Calculated properties

Crystal & Symmetry & Theory & Remark & Enthalpy of formation [eV/atom] \\
\hline
MoHfC & P31m, trigonal & MS1 & doubtful: it includes the strain energy of another functional's geometry & -0.41 \\